Calculated properties

freestanding (001)-oriented ZrO₂ thin film 8 cation layers thick, cut from the ferroelectric orthorhombic Pca2_1 phase, polar c axis, 2 O replaced by 2 F apiece on each surface per 27 Å² cell, faces labeled by the as-cut polarization | LDA on r²SCAN+rVV10 geometries (remark: not checked against measurements; the film left that phase as it relaxed, and what it became depends on the search) | area-normalized excess energy ΔE/2A (average of both faces, relative to the crystal and free HF and H₂O at 0 K): -1.618 J m-2 | E_rel w.r.t. bulk monoclinic P21/c, HF(g) and H₂O(g) at 0 K: -296.8 meV per cation | vacuum level difference between the polar faces (positive minus negative): 0.00 eV
non-crystalline SiO₂ with 4.1 surface OH groups per square nanometer, reaction O-H* + Hf(NMe2)4 → O-Hf(NMe2)3* + HNMe2 (Hf(NMe2)4 = tetrakis(dimethylamido)hafnium) at a full inhibitor layer of methanesulfonic acid (bound by MeSO3H + OH* → CH3SO3* + H2O; 3.4 per nm²), in-plane cell area 1.45 nm², pressure of the gas 10 Pa | transition-state theory on r²SCAN+rVV10 (remark: not checked against measurements; from a constrained structure, not a true saddle; one patch of a glass that a learned potential made; the slab has a lower form; with estimated vibrations) | log10 A (s⁻¹), reaction from the adsorbed state, 250 °C: 13.1 | common logarithm of the forward reaction rate coefficient (per second, from the adsorbed state) at 250 °C: -2.5
bare NiAl(110), reaction HfCl4 → HfCl3* + Cl* at a full inhibitor layer of aniline (bound by aniline → C6H6N* + ½ H2; 4.3 per nm²), less one molecule per cell,, 0.92 nm² cell, gas at 10 Pa | transition-state theory on optB88-vdW//r²SCAN+rVV10 (remark: not checked against measurements; from a constrained structure, not a true saddle; the product can fall back, so it assumes a further step that takes 1 s; the top may be a constrained point on the way into the layer; with estimated vibrations) | lg(r_net / s⁻¹) per site, competing pathways excluded, T = 150 °C: -6.6 | lg(r_net / s⁻¹) per site, competing pathways excluded, T = 250 °C: -7.7 | lg(r_net / s⁻¹) per site, competing pathways excluded, T = 350 °C: -8.5
bare W(110), reaction ZrCp(NMe2)3 → C11H22N3Zr* + H* (by C-H scission; ZrCp(NMe2)3 = (cyclopentadienyl)tris(dimethylamido)zirconium), 1.13 nm² cell | r²SCAN+rVV10 (remark: crowded by its periodic images) | transition-state Bader charge of the reacting W atom: 0.17 e | transition-state Bader charge of the reacting C atom: 0.15 e | transition-state Bader charge of the reacting H atom: -0.14 e
clean (111) facet of Cu, reaction Hf(NEtMe)4 → C12H31HfN4* + H* (by C-H scission; Hf(NEtMe)4 = tetrakis(ethylmethylamido)hafnium) at a full inhibitor layer of ethanol (bound by EtOH → C2H5O* + ½ H2; 4.7 per nm²), in-plane cell area 1.48 nm², pressure of the gas 10 Pa | transition-state theory on rev-vdW-DF2//r²SCAN+rVV10 (remark: not checked against measurements; an unconfirmed saddle; the inhibitors move aside, over an unknown barrier; with estimated vibrations) | common logarithm of the forward reaction rate coefficient (per second, from the adsorbed state) at 250 °C: -3.1
formation of [Si(C₆H₅O₇)(OH)₃]²⁻(aq) and H⁺(aq) from [Si(C₆H₆O₇)(OH)₃]⁻(aq), ligand, in any protonation state: citrate | ωB97M-V/SMD//B3LYP-D4 with no outer waters and a literature proton hydration energy (remark: this method missed its lab check; the method's mean absolute error on like measurements is 4.1 log units) | acidity constant pK_a at 25 °C: 4.9 | ΔrG⦵(25 °C): 28.1 kJ/mol
Si(100)-(2×1) passivated with one Cl per dimer atom (two per dimer), etch step (*Si)2(*SiCl)Si• + IF5(g) → (*Si)2(*SiCl)SiF + IF4(g) (the dangling bond taking F from IF5), cell area 1.18 nm² | r²SCAN+rVV10 | length of the Si–F bond formed in the reaction, in the product geometry: 1.60 Å
substrate-free HfO₂ film 8 cation layers thick, cut parallel to the (1̄01) plane of the monoclinic P21/c crystal, 3 O replaced by 2 F apiece on each surface per 35 Å² cell | r²SCAN+rVV10 (remark: not checked against measurements) | surface energy (mean of both faces, relative to the crystal and free HF and H2O at 0 K): -0.88 J m-2 | E_rel w.r.t. bulk monoclinic P21/c, HF(g) and H₂O(g) at 0 K: -237.3 meV per cation | substitution energy per O replaced with 2 F, relative to the clean slab, with HF as reactant and H₂O as by-product (negative if exothermic): -1.968 eV | absolute vacuum-level difference between the two surfaces: 0.01 eV | change in ionization potential relative to the bare film (from the bulk VBM, averaged over both surfaces): 1.40 eV
monoclinic ZrO₂ (P21/c) with uncompensated O vacancies on 3.12% of O sites, pseudomorphic to the polar phase's (111) plane biaxially strained by 0%, adopting its own minimum-energy orientation, Zr₃₂O₆₂ cell | r²SCAN+rVV10 (remark: the monoclinic phase is strongly distorted) | crystallographic density: 5.747 g/cm^3 | effective phonon frequency of the polar modes: 268 1/cm
solution-phase reaction HOCl + Ge(OH)₂(SiH₃)₂ → HCl + Ge(OH)₂(SiH₃)(OSiH₃) (solvent: water), pure water as a continuum only, non-dissociated solutes at 1 mol/L | PBE0-D3(BJ)/SMD//B3LYP-D4 (remark: checked against only a few measurements) | ΔG_rxn at 25 °C: -351.3 kJ/mol
*CHCHO → *C₂H₂ + *O over Ru(0001) | optB88-vdW//rev-vdW-DF2 (remark: the same calculation in rev-vdW-DF2 missed its lab check) | intrinsic activation energy of the surface step, from the adsorbed reactant: 1.07 eV
the gas-phase dissociative ionization e⁻ + ScI2(OH) → ScI(OH)⁺ + I + 2 e⁻ | r²SCAN-D4//ωB97X-D3(BJ) (remark: not checked against measurements) | thermochemical threshold at 0 K: 10.20 eV